Calculated properties

bare Cu(111) surface, reaction AlHMe2 → AlMe2* + H* (AlHMe2 = hydridodimethylaluminium) at a full inhibitor layer of aniline (bound by aniline → C6H6N* + ½ H2; 5.4 per nm²), slab cell with a surface area of 1.48 nm² | r²SCAN+rVV10 (remark: not checked against measurements; a lower path may exist; an inhibitor lifts off the surface, over an unknown barrier; includes a rearrangement of the surface; the inhibitors move aside, over an unknown barrier; the top may be a constrained point on the way into the layer) | energy of the transition state with respect to the separated reactants: 0.28 eV